DFT results

molybdomenite (PbSeO3), (0 0 1) slab by r2SCAN+rVV10 => semilocal electron affinity χ = E_vac − EC 2.38 eV, ionisation energy I at the semilocal level 5.71 eV
MoAs2O6(1 0 0) (space group Fmm2) by r2SCAN+rVV10 => semilocal electron affinity χ = E_vac − EC 4.98 eV, ionisation energy I at the semilocal level 7.24 eV
orthorhombic TiLa2O5(2 1 0) by r2SCAN => semilocal electron affinity χ = E_vac − EC 2.06 eV, ionisation energy I at the semilocal level 5.97 eV
AlGeSe (space group R-3m), (0001) surface by r2SCAN+rVV10 => semilocal electron affinity χ = E_vac − EC 3.48 eV, ionisation energy I at the semilocal level 4.55 eV